Relaxed structures from a DFT study of atomic Ni adsorbed on Ni-terminated δ-Ni2Si(100) (axes b < a < c) precovered with 1.9 PF3 per nm²

They can include metastable forms and reference structures, such as a clean host or a free molecule. Learned potentials proposed many of the starting structures, and made any amorphous part.

A slab (F6Ni49P2Si24), relaxed in rev-vdW-DF2 with the first 32 atoms held:
81
Lattice="10.2355 0 0 -0.551 10.2207 0 0 0 22.5" pbc="T T F"
Ni 0.311 1.679 6
Ni 7.85 4.234 6
Ni 5.154 6.789 6
Ni 2.457 9.344 6
Ni 4.737 0.949 6.646
Ni 2.041 3.504 6.646
Ni 9.58 6.059 6.646
Ni 6.883 8.614 6.646
Si 9.008 0.055 6.872
Si 6.311 2.61 6.872
Si 3.615 5.165 6.872
Si 0.918 7.72 6.872
Si 2.542 1.332 7.232
Si -0.155 3.887 7.232
Si 7.384 6.443 7.232
Si 4.687 8.998 7.232
Ni 8.507 2.226 7.459
Ni 5.81 4.782 7.459
Ni 3.114 7.337 7.459
Ni 0.417 9.892 7.459
Ni 6.777 0.401 8.104
Ni 4.081 2.956 8.104
Ni 1.384 5.511 8.104
Ni 8.923 8.067 8.104
Ni 0.762 2.154 8.508
Ni 8.3 4.709 8.508
Ni 5.604 7.264 8.508
Ni 2.907 9.819 8.508
Ni 9.268 0.329 9.154
Ni 6.571 2.884 9.154
Ni 3.874 5.439 9.154
Ni 1.178 7.994 9.154
Si 5.003 1.214 9.34
Si 2.309 3.788 9.347
Si 9.831 6.339 9.34
Si 7.135 8.88 9.386
Si 8.746 2.468 9.786
Si 6.038 5.002 9.778
Si 3.321 7.576 9.778
Si 0.645 10.143 9.787
Ni 2.785 1.591 9.917
Ni 0.09 4.144 9.918
Ni 7.618 6.681 9.969
Ni 4.912 9.244 9.97
Ni 7.218 0.833 10.541
Ni 9.331 8.529 10.541
Ni 4.508 3.367 10.59
Ni 1.77 5.961 10.59
Ni 5.173 6.808 10.89
Ni 7.903 4.285 11.045
Ni 2.502 9.4 11.045
Ni 0.397 1.769 11.052
Ni 4.724 0.937 11.576
Ni 2.088 3.554 11.584
Ni 9.57 6.048 11.575
Ni 6.84 8.57 11.629
Si 2.543 1.355 12.233
Ni 8.523 2.211 12.219
Si 6.282 2.557 12.173
Si -0.133 3.892 12.236
Ni 5.795 4.765 12.209
Ni 3.098 7.32 12.204
Si 0.865 7.688 12.193
Ni 0.398 9.906 12.221
Si 8.391 10.207 12.249
Si 7.411 6.406 12.349
Si 4.648 9.023 12.351
Si 3.596 5.144 12.488
Ni 6.764 0.4 12.905
Ni 8.92 8.056 12.905
Ni 4.092 2.925 13.007
Ni 1.355 5.52 13.007
Ni 5.381 7.03 13.227
P 4.215 2.689 15.066
P 1.104 5.588 15.062
F -0.262 6.14 15.64
F 5.475 1.939 15.665
F 3.103 1.881 15.841
F 1.169 4.254 15.905
F 2.079 6.458 15.948
F 4.261 3.96 16.005

A slab (F6Ni49P2Si24), relaxed in rev-vdW-DF2 with the first 32 atoms held:
81
Lattice="10.2355 0 0 -0.551 10.2207 0 0 0 22.5" pbc="T T F"
Ni 0.311 1.679 6
Ni 7.85 4.234 6
Ni 5.154 6.789 6
Ni 2.457 9.344 6
Ni 4.737 0.949 6.646
Ni 2.041 3.504 6.646
Ni 9.58 6.059 6.646
Ni 6.883 8.614 6.646
Si 9.008 0.055 6.872
Si 6.311 2.61 6.872
Si 3.615 5.165 6.872
Si 0.918 7.72 6.872
Si 2.542 1.332 7.232
Si -0.155 3.887 7.232
Si 7.384 6.443 7.232
Si 4.687 8.998 7.232
Ni 8.507 2.226 7.459
Ni 5.81 4.782 7.459
Ni 3.114 7.337 7.459
Ni 0.417 9.892 7.459
Ni 6.777 0.401 8.104
Ni 4.081 2.956 8.104
Ni 1.384 5.511 8.104
Ni 8.923 8.067 8.104
Ni 0.762 2.154 8.508
Ni 8.3 4.709 8.508
Ni 5.604 7.264 8.508
Ni 2.907 9.819 8.508
Ni 9.268 0.329 9.154
Ni 6.571 2.884 9.154
Ni 3.874 5.439 9.154
Ni 1.178 7.994 9.154
Si 4.994 1.221 9.343
Si 9.838 6.33 9.344
Si 2.295 3.772 9.383
Si 7.151 8.897 9.383
Si 8.72 2.47 9.773
Si 6.03 5.031 9.793
Si 3.35 7.569 9.794
Si 0.649 10.119 9.773
Ni 7.623 6.702 9.932
Ni 4.933 9.251 9.931
Ni 2.779 1.567 9.97
Ni 0.068 4.138 9.968
Ni 7.177 0.861 10.537
Ni 9.36 8.491 10.537
Ni 4.481 3.393 10.581
Ni 1.8 5.934 10.581
Ni 0.34 1.71 10.889
Ni 7.891 4.294 11.041
Ni 5.248 6.891 11.04
Ni 2.516 9.388 11.041
Ni 4.723 0.932 11.581
Ni 2.002 3.461 11.624
Ni 9.563 6.043 11.583
Ni 6.943 8.677 11.634
Si 0.887 7.676 12.149
Ni 8.487 2.207 12.193
Si 6.269 2.575 12.157
Ni 5.789 4.808 12.214
Si 3.541 5.088 12.227
Ni 3.14 7.317 12.22
Ni 0.399 9.871 12.191
Si -0.183 3.905 12.345
Si 7.389 6.468 12.263
Si 4.712 9.003 12.262
Si 2.563 1.305 12.351
Si 9.025 0.072 12.697
Ni 6.762 0.413 12.922
Ni 8.938 8.051 12.922
Ni 4.115 2.946 12.991
Ni 1.37 5.544 12.992
Ni 0.504 1.882 13.226
P 4.311 2.821 15.05
P 1.261 5.717 15.056
F 5.057 1.564 15.655
F 0.47 6.943 15.67
F 5.097 3.937 15.841
F 0.576 4.577 15.911
F 2.583 5.865 15.908
F 3.021 2.766 15.963

A slab (F6Ni49P2Si24), relaxed in rev-vdW-DF2 with the first 32 atoms held:
81
Lattice="10.2355 0 0 -0.551 10.2207 0 0 0 22.5" pbc="T T F"
Ni 0.311 1.679 6
Ni 7.85 4.234 6
Ni 5.154 6.789 6
Ni 2.457 9.344 6
Ni 4.737 0.949 6.646
Ni 2.041 3.504 6.646
Ni 9.58 6.059 6.646
Ni 6.883 8.614 6.646
Si 9.008 0.055 6.872
Si 6.311 2.61 6.872
Si 3.615 5.165 6.872
Si 0.918 7.72 6.872
Si 2.542 1.332 7.232
Si -0.155 3.887 7.232
Si 7.384 6.443 7.232
Si 4.687 8.998 7.232
Ni 8.507 2.226 7.459
Ni 5.81 4.782 7.459
Ni 3.114 7.337 7.459
Ni 0.417 9.892 7.459
Ni 6.777 0.401 8.104
Ni 4.081 2.956 8.104
Ni 1.384 5.511 8.104
Ni 8.923 8.067 8.104
Ni 0.762 2.154 8.508
Ni 8.3 4.709 8.508
Ni 5.604 7.264 8.508
Ni 2.907 9.819 8.508
Ni 9.268 0.329 9.154
Ni 6.571 2.884 9.154
Ni 3.874 5.439 9.154
Ni 1.178 7.994 9.154
Si 4.994 1.222 9.343
Si 9.838 6.33 9.345
Si 2.295 3.772 9.383
Si 7.151 8.897 9.382
Si 8.72 2.47 9.773
Si 6.03 5.031 9.793
Si 3.35 7.569 9.794
Si 0.649 10.119 9.773
Ni 7.623 6.702 9.932
Ni 4.933 9.25 9.93
Ni 2.779 1.568 9.97
Ni 0.068 4.138 9.968
Ni 7.177 0.86 10.537
Ni 9.36 8.491 10.536
Ni 4.482 3.393 10.581
Ni 1.8 5.934 10.582
Ni 0.34 1.71 10.889
Ni 7.891 4.294 11.041
Ni 5.249 6.891 11.04
Ni 2.516 9.388 11.041
Ni 4.723 0.931 11.581
Ni 2.002 3.461 11.624
Ni 9.563 6.042 11.583
Ni 6.944 8.677 11.634
Si 0.887 7.676 12.149
Ni 8.486 2.206 12.193
Si 6.268 2.575 12.156
Ni 5.79 4.808 12.214
Si 3.542 5.089 12.228
Ni 3.14 7.318 12.219
Ni 0.4 9.871 12.191
Si -0.183 3.905 12.345
Si 7.388 6.468 12.263
Si 4.713 9.003 12.261
Si 2.563 1.305 12.35
Si 9.026 0.073 12.699
Ni 6.763 0.413 12.922
Ni 8.938 8.051 12.921
Ni 4.115 2.946 12.992
Ni 1.37 5.543 12.993
Ni 0.504 1.881 13.226
P 4.323 2.809 15.048
P 1.259 5.724 15.057
F 5.034 1.526 15.643
F 0.466 6.952 15.664
F 5.152 3.896 15.837
F 0.575 4.588 15.917
F 2.579 5.88 15.913
F 3.042 2.79 15.977

A slab (F6Ni49P2Si24), relaxed in rev-vdW-DF2 with the first 32 atoms held:
81
Lattice="10.2355 0 0 -0.551 10.2207 0 0 0 22.5" pbc="T T F"
Ni 0.311 1.679 6
Ni 7.85 4.234 6
Ni 5.154 6.789 6
Ni 2.457 9.344 6
Ni 4.737 0.949 6.646
Ni 2.041 3.504 6.646
Ni 9.58 6.059 6.646
Ni 6.883 8.614 6.646
Si 9.008 0.055 6.872
Si 6.311 2.61 6.872
Si 3.615 5.165 6.872
Si 0.918 7.72 6.872
Si 2.542 1.332 7.232
Si -0.155 3.887 7.232
Si 7.384 6.443 7.232
Si 4.687 8.998 7.232
Ni 8.507 2.226 7.459
Ni 5.81 4.782 7.459
Ni 3.114 7.337 7.459
Ni 0.417 9.892 7.459
Ni 6.777 0.401 8.104
Ni 4.081 2.956 8.104
Ni 1.384 5.511 8.104
Ni 8.923 8.067 8.104
Ni 0.762 2.154 8.508
Ni 8.3 4.709 8.508
Ni 5.604 7.264 8.508
Ni 2.907 9.819 8.508
Ni 9.268 0.329 9.154
Ni 6.571 2.884 9.154
Ni 3.874 5.439 9.154
Ni 1.178 7.994 9.154
Si 5.004 1.214 9.341
Si 2.31 3.788 9.347
Si 9.83 6.34 9.34
Si 7.135 8.88 9.387
Si 8.746 2.468 9.786
Si 6.038 5.001 9.779
Si 3.32 7.575 9.779
Si 0.644 10.143 9.787
Ni 2.784 1.59 9.917
Ni 0.09 4.144 9.918
Ni 7.618 6.681 9.969
Ni 4.912 9.244 9.97
Ni 7.218 0.833 10.541
Ni 9.33 8.529 10.541
Ni 4.508 3.366 10.59
Ni 1.769 5.961 10.59
Ni 5.173 6.808 10.89
Ni 7.903 4.284 11.046
Ni 2.501 9.398 11.046
Ni 0.397 1.769 11.052
Ni 4.723 0.936 11.576
Ni 2.088 3.553 11.583
Ni 9.569 6.048 11.575
Ni 6.839 8.569 11.629
Si 2.543 1.353 12.233
Ni 8.523 2.209 12.219
Si 6.282 2.556 12.172
Si -0.134 3.891 12.234
Ni 5.794 4.764 12.209
Ni 3.097 7.318 12.205
Si 0.865 7.688 12.194
Ni 0.397 9.906 12.221
Si 8.389 10.206 12.25
Si 7.41 6.405 12.349
Si 4.647 9.022 12.352
Si 3.595 5.143 12.492
Ni 6.763 0.4 12.904
Ni 8.919 8.055 12.905
Ni 4.092 2.924 13.007
Ni 1.353 5.518 13.006
Ni 5.379 7.028 13.228
P 4.209 2.695 15.066
P 1.089 5.564 15.06
F -0.272 6.13 15.635
F 5.487 1.989 15.677
F 3.117 1.852 15.834
F 1.122 4.216 15.884
F 4.204 3.968 16.003
F 2.07 6.403 15.967

A slab (F6Ni49P2Si24), relaxed in rev-vdW-DF2 with the first 32 atoms held:
81
Lattice="10.2355 0 0 -0.551 10.2207 0 0 0 22.5" pbc="T T F"
Ni 0.311 1.679 6
Ni 7.85 4.234 6
Ni 5.154 6.789 6
Ni 2.457 9.344 6
Ni 4.737 0.949 6.646
Ni 2.041 3.504 6.646
Ni 9.58 6.059 6.646
Ni 6.883 8.614 6.646
Si 9.008 0.055 6.872
Si 6.311 2.61 6.872
Si 3.615 5.165 6.872
Si 0.918 7.72 6.872
Si 2.542 1.332 7.232
Si -0.155 3.887 7.232
Si 7.384 6.443 7.232
Si 4.687 8.998 7.232
Ni 8.507 2.226 7.459
Ni 5.81 4.782 7.459
Ni 3.114 7.337 7.459
Ni 0.417 9.892 7.459
Ni 6.777 0.401 8.104
Ni 4.081 2.956 8.104
Ni 1.384 5.511 8.104
Ni 8.923 8.067 8.104
Ni 0.762 2.154 8.508
Ni 8.3 4.709 8.508
Ni 5.604 7.264 8.508
Ni 2.907 9.819 8.508
Ni 9.268 0.329 9.154
Ni 6.571 2.884 9.154
Ni 3.874 5.439 9.154
Ni 1.178 7.994 9.154
Si 9.845 6.329 9.346
Si 7.145 8.902 9.346
Si 4.991 1.223 9.358
Si 2.297 3.767 9.376
Si 8.718 2.476 9.774
Si 6.043 5.033 9.783
Si 3.346 7.573 9.793
Si 0.648 10.11 9.776
Ni 7.627 6.705 9.918
Ni 4.93 9.253 9.928
Ni 2.778 1.568 9.976
Ni 0.07 4.134 9.967
Ni 7.176 0.875 10.546
Ni 4.513 3.4 10.537
Ni 1.806 5.93 10.582
Ni 9.335 8.488 10.592
Ni 0.323 1.692 10.892
Ni 7.903 4.303 11.045
Ni 5.237 6.876 11.048
Ni 2.517 9.392 11.035
Ni 4.725 0.933 11.607
Ni 1.991 3.453 11.61
Ni 9.582 6.058 11.588
Ni 6.92 8.663 11.581
Si 3.562 5.098 12.143
Ni 8.479 2.228 12.212
Ni 5.801 4.794 12.219
Si 7.393 6.466 12.232
Ni 3.131 7.326 12.22
Si 0.883 7.665 12.219
Ni 0.413 9.868 12.193
Si 6.252 2.568 12.254
Si -0.18 3.92 12.344
Si 4.707 9.001 12.261
Si 2.565 1.296 12.364
Si 9.004 0.059 12.466
Ni 6.76 0.401 12.922
Ni 4.071 2.954 12.898
Ni 1.411 5.517 12.997
Ni 8.913 8.062 13.007
Ni 0.518 1.909 13.222
P 1.658 5.443 15.058
P 8.649 8.035 15.064
F 3.034 4.907 15.629
F 7.243 8.48 15.632
F 0.708 4.543 15.945
F 8.78 6.678 15.863
F 1.576 6.767 15.916
F 9.551 8.934 15.996

A slab (F6Ni48P2Si24), relaxed in rev-vdW-DF2 with the first 32 atoms held:
80
Lattice="10.2355 0 0 -0.551 10.2207 0 0 0 22.5" pbc="T T F"
Ni 0.311 1.679 6
Ni 7.85 4.234 6
Ni 5.154 6.789 6
Ni 2.457 9.344 6
Ni 4.737 0.949 6.646
Ni 2.041 3.504 6.646
Ni 9.58 6.059 6.646
Ni 6.883 8.614 6.646
Si 9.008 0.055 6.872
Si 6.311 2.61 6.872
Si 3.615 5.165 6.872
Si 0.918 7.72 6.872
Si 2.542 1.332 7.232
Si -0.155 3.887 7.232
Si 7.384 6.443 7.232
Si 4.687 8.998 7.232
Ni 8.507 2.226 7.459
Ni 5.81 4.782 7.459
Ni 3.114 7.337 7.459
Ni 0.417 9.892 7.459
Ni 6.777 0.401 8.104
Ni 4.081 2.956 8.104
Ni 1.384 5.511 8.104
Ni 8.923 8.067 8.104
Ni 0.762 2.154 8.508
Ni 8.3 4.709 8.508
Ni 5.604 7.264 8.508
Ni 2.907 9.819 8.508
Ni 9.268 0.329 9.154
Ni 6.571 2.884 9.154
Ni 3.874 5.439 9.154
Ni 1.178 7.994 9.154
Si 5 1.218 9.317
Si 2.302 3.779 9.322
Si 9.834 6.336 9.318
Si 7.14 8.886 9.338
Si 8.734 2.463 9.787
Si 6.028 5.014 9.796
Si 3.334 7.567 9.796
Si 0.642 10.132 9.786
Ni 2.776 1.577 9.911
Ni 0.077 4.134 9.909
Ni 7.613 6.688 9.919
Ni 4.92 9.24 9.918
Ni 7.209 0.833 10.538
Ni 9.331 8.522 10.537
Ni 4.49 3.375 10.575
Ni 1.781 5.942 10.575
Ni 5.188 6.827 11.041
Ni 0.351 1.721 11.052
Ni 7.88 4.269 11.051
Ni 2.492 9.377 11.051
Ni 4.718 0.922 11.534
Ni 2.026 3.489 11.543
Ni 9.553 6.036 11.536
Ni 6.859 8.588 11.569
Si 2.531 1.32 12.226
Ni 8.486 2.197 12.232
Si 6.251 2.539 12.198
Si -0.167 3.874 12.223
Ni 5.779 4.759 12.231
Si 3.538 5.086 12.248
Si 7.365 6.421 12.247
Ni 3.092 7.305 12.235
Si 0.853 7.657 12.182
Si 4.667 8.977 12.245
Ni 0.39 9.871 12.23
Si 8.385 10.199 12.279
Ni 6.734 0.362 12.884
Ni 8.889 8.02 12.883
Ni 4.06 2.908 12.966
Ni 1.334 5.489 12.967
P 4.169 2.69 15.024
P 1.136 5.598 15.03
F 4.844 1.378 15.594
F 0.329 6.816 15.639
F 0.4 4.446 15.819
F 2.848 2.644 15.888
F 4.968 3.737 15.892
F 2.418 5.711 15.945
